Calculated properties

At the HSE06 level, phosphorus replacing sulfur in a sheet of MoSSe (under +1% of biaxial strain in its plane, 1 in 12) (remark: doubtful) shows an electron affinity χ of 4.90 eV.
According to PBE+D3, a thin film exposing the (0001) face of Ge3N4 (about 8 Å thick) has an electron affinity χ of 5.13 eV.
According to PBE, a (11-20)-oriented surface of rhombohedral Na3Ag2Cl5 [R-3m, #166] (6.1 Å film) has an electron affinity χ of 2.87 eV.
According to PBEsol, an isolated sheet of ordered InTe0.75S0.25 (remark: doubtful) has an electron affinity χ of 3.84 eV.
At the PBEsol level, a (11-20)-oriented surface of rhombohedral PbCdSSe [R3m, #160] (6.0 Å film) shows an electron affinity χ of 3.61 eV.
According to HSE06@PBE, a thin film exposing the (100) face of Ga2Al2P3Cl3 (about 10 Å thick (on the ordered crystal's own axes), with N for the outermost P) has an electron affinity χ of 4.00 eV.
At the LDA level, an isolated sheet of AlBN2 shows an electron affinity χ of 2.18 eV.
At the PBEsol level, the (11-20) surface of CuGaSSe [P3m1] (7.7 Å film) shows an electron affinity χ of 4.46 eV.
According to LDA, a (11-20)-oriented surface of trigonal PbGeCSi [P3m1, #156] (7.6 Å film) has an electron affinity χ of 4.66 eV.
At the PBE level, the (11-20) surface of NaNbO3 [R3c] (8.1 Å film) shows an electron affinity χ of 4.28 eV.
According to PBEsol, a (10-10)-oriented surface of wurtzite CdTe (15.7 Å film) has an electron affinity χ of 3.89 eV. Experimentally, CdTe (zinc blende, F-43m) has an electron affinity of 4.3 eV.
According to PBE, a (010)-oriented surface of orthorhombic MgSiAs2 [Pna21, #33] (4.2 Å film) has an electron affinity χ of 4.14 eV.